Simulation summary

When monoclinic CeKO5V (C2/c, monoclinic) is calculated with r2SCAN meta-GGA, the number of 3p electrons per potassium atom in filled states is 6.0, the occupied K 3p band center relative to the valence band maximum is -11.19 eV, the number of 5d electrons per cerium atom in filled states is 1.4, the occupied Ce 5d band center relative to the valence band maximum is -2.60 eV, the number of 4f electrons per cerium atom in filled states is 0.9 and the occupied Ce 4f band center relative to the valence band maximum is -1.13 eV.
We ran r2SCAN+rVV10 shifted to the HSE06 gap on orthorhombic Br7K2RbSn2 (Imm2, orthorhombic) and found that its theoretical absorption threshold measured from the band-gap energy is 0.00 eV, its direct absorption edge (α = 10 μm⁻¹) is 2.63 eV, its direct optical absorption coefficient α at λ = 589 nm is 0.00 per μm and its ideal solar conversion efficiency of a 0.5 micron thick PV cell without phonon-assisted absorption is 16.2 %.